Calculated properties

r²SCAN with semicore states run on amorphous InGaZnO4 of low density (4.75 g/cm³), O atom (bonded to 3 In at 2.12 to 2.19 Å), defect-free, quenched sample 1 (remark: such values missed their lab check; a learned potential made the glass) finished: oxygen-17 quadrupolar coupling C_Q = 5.13 MHz
DFT-r2SCAN run on a-InGaZnO (In:Ga:Zn = 1:3:6), O atom (bonded to 1 Ga and 3 Zn; to 4 Zn without the defect; 2.93 Å from the defect) at an O vacancy (charge 0; the missing O was bonded to 2 Ga and 1 Zn; nearest metals Ga at 1.3 Å, Ga at 1.3 Å, Zn at 3.0 Å, Zn at 3.0 Å and Zn at 3.5 Å) (remark: such values missed their lab check; a learned potential made the glass; includes a lasting rearrangement of the glass) finished: oxygen-17 quadrupolar coupling C_Q = -3.06 MHz, electric field gradient asymmetry parameter = 0.71
HSE06 on r²SCAN geometries run on am-Ga2O3, O atom (bonded to 3 Ga; 3.77 Å from the defect) (the lower in coupling of 2 such) at interstitial H (charge +1; as a hydroxyl; nearest metals Ga at 2.5 Å, Ga at 2.7 Å, Ga at 2.8 Å, Ga at 2.8 Å and Ga at 2.8 Å) (remark: such values missed their lab check; a learned potential made the glass) finished: oxygen-17 quadrupolar coupling C_Q = 5.76 MHz
DFT-r2SCAN run on a-InGaZnO (In:Ga:Zn = 4:1:1), O atom (neighbours In at 2.03 Å (which has 4 O), In at 2.14 Å (4 O), In at 2.17 Å (6 O); 2.0 Å from the defect) at an O vacancy (charge +2; the missing O was bonded to 4 In; nearest metals In at 2.2 Å, In at 2.2 Å, In at 2.7 Å, In at 3.4 Å and In at 3.7 Å) (remark: such values missed their lab check; a learned potential made the glass; includes a lasting rearrangement of the glass) finished: oxygen-17 quadrupolar coupling C_Q = 6.35 MHz, electric field gradient asymmetry parameter = 0.11
LAK on r²SCAN geometries run on a-InGaZnO (In:Ga:Zn = 2:2:1), O atom (bonded to 1 In, 1 Ga and 2 Zn; 2.73 Å from the defect) at interstitial H (charge +1; as a hydroxyl; nearest metals Ga at 2.4 Å, Ga at 2.4 Å, In at 2.9 Å, In at 3.1 Å and Ga at 3.1 Å) (remark: such values missed their lab check; a learned potential made the glass) finished: oxygen-17 quadrupolar coupling C_Q = 3.15 MHz
LAK on r²SCAN geometries run on a-InGaZnO (In:Ga:Zn = 1:3:2), O atom (bonded to 2 In, 1 Ga and 1 Zn at 2.00 to 2.24 Å), melt-quench model no. 2, without defects (remark: such values missed their lab check; a learned potential made the glass) finished: oxygen-17 quadrupolar coupling C_Q = -3.04 MHz
LAK on r²SCAN geometries run on a-InGaZnO (In:Ga:Zn = 2:1:1), O atom (bonded to 2 In and 1 Ga at 1.89 to 2.19 Å), melt-quench model no. 4, without defects (remark: such values missed their lab check; a learned potential made the glass; the sign means little, as η is near 1) finished: oxygen-17 quadrupolar coupling C_Q = 4.66 MHz
DFT-r2SCAN run on amorphous In-Ga-Zn oxide (In:Ga:Zn = 1:1:2), O atom (bonded to 1 In and 2 Ga; 2.63 Å from the defect) at an O vacancy holding one H (charge -1; as H on metal; the missing O was bonded to 1 Ga and 2 Zn; nearest metals Zn at 1.6 Å, Zn at 1.9 Å, Ga at 2.0 Å, Zn at 2.9 Å and Ga at 3.3 Å) (remark: such values missed their lab check; a learned potential made the glass; it may ionize in a larger cell; metals trap two of the electrons, and in HSE06 such forms are almost never as stable as charge +1) finished: oxygen-17 quadrupolar coupling C_Q = 5.04 MHz, electric field gradient asymmetry parameter = 0.83
DFT-r2SCAN run on amorphous In-Zn oxide (In:Zn = 1:3), O atom (bonded to 2 In and 2 Zn; 2.81 Å from the defect) at an O vacancy holding two H (charge +2; as one H on metal and a hydroxyl; the missing O was bonded to 2 In and 2 Zn; nearest metals Zn at 1.8 Å, Zn at 2.3 Å, In at 2.5 Å, In at 2.6 Å and Zn at 2.8 Å) (remark: such values missed their lab check; a learned potential made the glass; the sign means little, as η is near 1) finished: oxygen-17 quadrupolar coupling C_Q = -3.43 MHz, electric field gradient asymmetry parameter = 0.97
HSE06 on r²SCAN geometries run on a-InGaZnO (In:Ga:Zn = 5:1:6), O atom (bonded to 2 In, 1 Ga and 1 Zn at 1.87 to 2.30 Å), melt-quench model no. 4, without defects (remark: such values missed their lab check; a learned potential made the glass) finished: oxygen-17 quadrupolar coupling C_Q = -2.84 MHz
DFT-r2SCAN run on a-InGaZnO (In:Ga:Zn = 3:1:1), O atom (bonded to 1 In and 3 Zn at 1.98 to 2.17 Å), melt-quench model no. 4, without defects (remark: such values missed their lab check; a learned potential made the glass) finished: oxygen-17 quadrupolar coupling C_Q = 2.26 MHz, electric field gradient asymmetry parameter = 0.35
DFT-r2SCAN run on a-InGaZnO (In:Ga:Zn = 3:1:2), O atom (of a hydroxyl; neighbours In at 2.21 Å (which has 6 O), In at 2.21 Å (5 O), In at 2.21 Å (6 O); H at 0.999 Å; 1.0 Å from the defect) at interstitial H (charge +1; as a hydroxyl; nearest metals Ga at 2.4 Å, In at 2.6 Å, In at 2.6 Å, Zn at 2.7 Å and In at 2.8 Å) (remark: such values missed their lab check; a learned potential made the glass) finished: oxygen-17 quadrupolar coupling C_Q = -4.48 MHz, electric field gradient asymmetry parameter = 0.67
DFT-r2SCAN run on amorphous In-Ga oxide (In:Ga = 1:1), O atom (bonded to 2 In and 2 Ga; 3.35 Å from the defect) at interstitial H (charge -1; as a hydroxyl; nearest metals Ga at 2.3 Å, In at 2.5 Å, In at 2.7 Å, In at 2.7 Å and In at 2.9 Å) (remark: such values missed their lab check; a learned potential made the glass; metals trap two of the electrons, and in HSE06 such forms are almost never as stable as charge +1) finished: oxygen-17 quadrupolar coupling C_Q = -2.39 MHz, electric field gradient asymmetry parameter = 0.20